LaOsH8 in I-4m2; a learned potential, which relaxed it where DFT didn't; volume, as a learned potential alone relaxes it: 7.49 Å³ per atom; formation energy, as a learned potential alone relaxes it: -0.202 eV per atom; energy above rivals, as a learned potential alone relaxes it: 110 meV per atom
MgNiSi in P-62m; a learned potential, which relaxed it where DFT didn't; volume, as a learned potential alone relaxes it: 14.06 Å³ per atom; formation energy, as a learned potential alone relaxes it: -0.311 eV per atom; energy above rivals, as a learned potential alone relaxes it: 105 meV per atom
RhBaH3 in Pm-3m, #221; a learned potential, which relaxed it where DFT didn't; volume, as a learned potential alone relaxes it: 11.68 Å³ per atom; formation energy, as a learned potential alone relaxes it: -0.459 eV per atom; energy above rivals, as a learned potential alone relaxes it: 72 meV per atom
LuFeScN3 in Imm2; a learned potential, which relaxed it where DFT didn't; volume, as a learned potential alone relaxes it: 11.24 Å³ per atom; formation energy, as a learned potential alone relaxes it: -1.244 eV per atom; energy above rivals, as a learned potential alone relaxes it: 159 meV per atom
AuAgK3 in R3c, #161; a learned potential, which relaxed it where DFT didn't; volume, as a learned potential alone relaxes it: 42.46 Å³ per atom; formation energy, as a learned potential alone relaxes it: 0.066 eV per atom; energy above rivals, as a learned potential alone relaxes it: 130 meV per atom
PbPdRhMg in F-43m, #216; a learned potential, which relaxed it where DFT didn't; volume, as a learned potential alone relaxes it: 16.51 Å³ per atom; formation energy, as a learned potential alone relaxes it: -0.409 eV per atom; energy above rivals, as a learned potential alone relaxes it: 48 meV per atom
SnZr5 in P-62m, #189; a learned potential, which relaxed it where DFT didn't; volume, as a learned potential alone relaxes it: 22.44 Å³ per atom; formation energy, as a learned potential alone relaxes it: -0.224 eV per atom; energy above rivals, as a learned potential alone relaxes it: 75 meV per atom
OsMgLaH6 in F-43m, #216; a learned potential, which relaxed it where DFT didn't; volume, as a learned potential alone relaxes it: 10.23 Å³ per atom; formation energy, as a learned potential alone relaxes it: -0.346 eV per atom; energy above rivals, as a learned potential alone relaxes it: 117 meV per atom
HgIrBa2 in Fm-3m, #225; a learned potential, which relaxed it where DFT didn't; volume, as a learned potential alone relaxes it: 29.07 Å³ per atom; formation energy, as a learned potential alone relaxes it: -0.185 eV per atom; energy above rivals, as a learned potential alone relaxes it: 191 meV per atom
HgRhCaH in P-6m2, #187; a learned potential, which relaxed it where DFT didn't; volume, as a learned potential alone relaxes it: 16.66 Å³ per atom; formation energy, as a learned potential alone relaxes it: -0.450 eV per atom; energy above rivals, as a learned potential alone relaxes it: 42 meV per atom
Ga5MgK4 in Imm2, #44; a learned potential, which relaxed it where DFT didn't; volume, as a learned potential alone relaxes it: 29.21 Å³ per atom; formation energy, as a learned potential alone relaxes it: -0.100 eV per atom; energy above rivals, as a learned potential alone relaxes it: 43 meV per atom
RbSr3AuO6 in R-3c; a learned potential, which relaxed it where DFT didn't; volume, as a learned potential alone relaxes it: 15.42 Å³ per atom; formation energy, as a learned potential alone relaxes it: -1.991 eV per atom; energy above rivals, as a learned potential alone relaxes it: 63 meV per atom
LaScON in R3m; a learned potential, which relaxed it where DFT didn't; volume, as a learned potential alone relaxes it: 13.87 Å³ per atom; formation energy, as a learned potential alone relaxes it: -2.477 eV per atom; energy above rivals, as a learned potential alone relaxes it: 148 meV per atom
RhZrGe in P-62m, #189; a learned potential, which relaxed it where DFT didn't; volume, as a learned potential alone relaxes it: 16.36 Å³ per atom; formation energy, as a learned potential alone relaxes it: -0.993 eV per atom; energy above rivals, as a learned potential alone relaxes it: 19 meV per atom
La4Sb3H3 in I-43d, #220; a learned potential, which relaxed it where DFT didn't; volume, as a learned potential alone relaxes it: 22.24 Å³ per atom; formation energy, as a learned potential alone relaxes it: -0.941 eV per atom; energy above rivals, as a learned potential alone relaxes it: 176 meV per atom
Ni7Bi2S6 in P1, #1; a learned potential, which relaxed it where DFT didn't; volume, as a learned potential alone relaxes it: 16.43 Å³ per atom; formation energy, as a learned potential alone relaxes it: -0.333 eV per atom; energy above rivals, as a learned potential alone relaxes it: 74 meV per atom
Zn2Si2P2O11 in C2, #5; a learned potential, which relaxed it where DFT didn't; volume, as a learned potential alone relaxes it: 14.13 Å³ per atom; formation energy, as a learned potential alone relaxes it: -2.623 eV per atom; energy above rivals, as a learned potential alone relaxes it: 26 meV per atom
AlBeNi2P in P3m1, #156; a learned potential, which relaxed it where DFT didn't; volume, as a learned potential alone relaxes it: 11.48 Å³ per atom; formation energy, as a learned potential alone relaxes it: -0.483 eV per atom; energy above rivals, as a learned potential alone relaxes it: 101 meV per atom
HgRhBaH in P-6m2, #187; a learned potential, which relaxed it where DFT didn't; volume, as a learned potential alone relaxes it: 19.32 Å³ per atom; formation energy, as a learned potential alone relaxes it: -0.399 eV per atom; energy above rivals, as a learned potential alone relaxes it: 81 meV per atom
Ba3Si in P4/nmm, #129; a learned potential, which relaxed it where DFT didn't; volume, as a learned potential alone relaxes it: 44.20 Å³ per atom; formation energy, as a learned potential alone relaxes it: -0.207 eV per atom; energy above rivals, as a learned potential alone relaxes it: 95 meV per atom
Al2RuMgLi2 in P-3m1, #164; a learned potential, which relaxed it where DFT didn't; volume, as a learned potential alone relaxes it: 14.75 Å³ per atom; formation energy, as a learned potential alone relaxes it: -0.282 eV per atom; energy above rivals, as a learned potential alone relaxes it: 104 meV per atom
ZnPtTa in Cmcm, #63; a learned potential, which relaxed it where DFT didn't; volume, as a learned potential alone relaxes it: 15.89 Å³ per atom; formation energy, as a learned potential alone relaxes it: -0.390 eV per atom; energy above rivals, as a learned potential alone relaxes it: 129 meV per atom
TaAuSbTe4 in Cmcm, #63; a learned potential, which relaxed it where DFT didn't; volume, as a learned potential alone relaxes it: 28.39 Å³ per atom; formation energy, as a learned potential alone relaxes it: -0.159 eV per atom; energy above rivals, as a learned potential alone relaxes it: 102 meV per atom
YCuGe in P4/nmm; a learned potential, which relaxed it where DFT didn't; volume, as a learned potential alone relaxes it: 18.69 Å³ per atom; formation energy, as a learned potential alone relaxes it: -0.729 eV per atom; energy above rivals, as a learned potential alone relaxes it: 34 meV per atom
Sc2Te in R3m, #160; a learned potential, which relaxed it where DFT didn't; volume, as a learned potential alone relaxes it: 25.67 Å³ per atom; formation energy, as a learned potential alone relaxes it: -0.705 eV per atom; energy above rivals, as a learned potential alone relaxes it: 202 meV per atom
ZnTcMo in Fdd2, #43; a learned potential, which relaxed it where DFT didn't; volume, as a learned potential alone relaxes it: 14.60 Å³ per atom; formation energy, as a learned potential alone relaxes it: 0.130 eV per atom; energy above rivals, as a learned potential alone relaxes it: 180 meV per atom
GaPtNi4As in P4/mmm, #123; a learned potential, which relaxed it where DFT didn't; volume, as a learned potential alone relaxes it: 12.70 Å³ per atom; formation energy, as a learned potential alone relaxes it: -0.398 eV per atom; energy above rivals, as a learned potential alone relaxes it: -1 meV per atom
BaOsTe2 in R-3m; a learned potential, which relaxed it where DFT didn't; volume, as a learned potential alone relaxes it: 26.99 Å³ per atom; formation energy, as a learned potential alone relaxes it: -0.593 eV per atom; energy above rivals, as a learned potential alone relaxes it: 519 meV per atom
Ti2MoP2H2 in R-3m; a learned potential, which relaxed it where DFT didn't; volume, as a learned potential alone relaxes it: 11.40 Å³ per atom; formation energy, as a learned potential alone relaxes it: -0.710 eV per atom; energy above rivals, as a learned potential alone relaxes it: 45 meV per atom
Bi4Ba4I3 in I4/mmm, #139; the learned potential PET-MAD, at its own relaxed structure and not DFT's; volume, as a learned potential alone relaxes it: 41.02 Å³ per atom; formation energy, as a learned potential alone relaxes it: -1.348 eV per atom; energy above rivals, as a learned potential alone relaxes it: 66 meV per atom
Sc3Zr2S4 in P-3m1; a learned potential, which relaxed it where DFT didn't; volume, as a learned potential alone relaxes it: 18.11 Å³ per atom; formation energy, as a learned potential alone relaxes it: -1.782 eV per atom; energy above rivals, as a learned potential alone relaxes it: 31 meV per atom
HgPdBa in P213, #198; a learned potential, which relaxed it where DFT didn't; volume, as a learned potential alone relaxes it: 29.83 Å³ per atom; formation energy, as a learned potential alone relaxes it: -0.550 eV per atom; energy above rivals, as a learned potential alone relaxes it: 106 meV per atom